DFT results

Crystal & Space group & System & Functional & Remark & Result \\
\hline
CaNi2Ga & C2/m & Na_Ca center (20-fold site), 1/9 substitution & r2SCAN+rVV10 & - & mean density of states in a window of roughly ±0.4 eV centred on E_F 0.494 states/eV per atom \\
Ti2FeCoSb2 & P-4m2 & Nb substituting for Ti, 1 in 8 & PBEsol & - & mean density of states in a window of roughly ±0.4 eV centred on E_F 0.972 states/eV per atom; spin polarisation near the Fermi level -18.76 %; total spin moment per cell 2.201 μ_B; largest local spin magnetic moment μ_spin 0.619 μ_B \\
BaAg6In6 & C2/m & neutral Ba_In center (site 1 of 3), 26-atom simulation cell & LDA & - & mean density of states in a window of roughly ±0.4 eV centred on E_F 0.367 states/eV per atom \\
Zr4InN2 & Cmcm & Cd_In center, 1/4 substitution & r²SCAN & - & mean density of states in a window of roughly ±0.4 eV centred on E_F 0.362 states/eV per atom \\
Ca2Ag5Zn5 & Pmmm & - & LDA & - & mean density of states in a window of roughly ±0.4 eV centred on E_F 0.429 states/eV per atom \\
Nb2CuAl3 & P6_3/mmc & - & LDA & - & mean density of states in a window of roughly ±0.4 eV centred on E_F 0.372 states/eV per atom \\
Mg6LaCu2 & P4/mmm & Mn_Cu center, x_Mn = 12.5% & PBEsol & doubtful: the k-mesh, or the interpolation on it, may be too coarse & mean density of states in a window of roughly ±0.4 eV centred on E_F 0.575 states/eV per atom; spin polarisation near the Fermi level -6.36 % \\
Pd2Bi & P-62m & Ag_Pd center (13-fold site), 1/18 substitution & PBEsol & - & mean density of states in a window of roughly ±0.4 eV centred on E_F 0.482 states/eV per atom \\
Ta5Nb5C2N3 & P3m1 & W_Ta center (site 1 of 5), x_W = 6.67% & PBEsol & - & mean density of states in a window of roughly ±0.4 eV centred on E_F 0.388 states/eV per atom \\
Y6FeIn2 & P-62m & - & r²SCAN & - & mean density of states in a window of roughly ±0.4 eV centred on E_F 0.820 states/eV per atom; spin polarisation near the Fermi level 25.76 %; largest local spin magnetic moment μ_spin 2.681 μ_B \\
Y5Au2Sb & I4/mcm & Ag substituting for Au, 1 in 8 & HSE06 & - & mean density of states in a window of roughly ±0.4 eV centred on E_F 0.645 states/eV per atom \\
Pd5CuAs & P4/mmm & - & r2SCAN+SOC & - & mean density of states in a window of roughly ±0.4 eV centred on E_F 0.568 states/eV per atom \\
Pt5In2 & Cccm & - & HSE06 & - & mean density of states in a window of roughly ±0.4 eV centred on E_F 0.348 states/eV per atom \\
Mg5Sc6Al & Cmmm & neutral V_Sc center (next to 2 Al, 6 Mg and 6 Sc), 36-atom simulation cell & PBEsol & - & mean density of states in a window of roughly ±0.4 eV centred on E_F 1.015 states/eV per atom \\
CuTe2Se2 & P-1 & - & LDA & - & mean density of states in a window of roughly ±0.4 eV centred on E_F 0.419 states/eV per atom \\
Zr3InN2 & P6_3/mmc & O_N center, 1/12 substitution & PBEsol & - & mean density of states in a window of roughly ±0.4 eV centred on E_F 0.453 states/eV per atom \\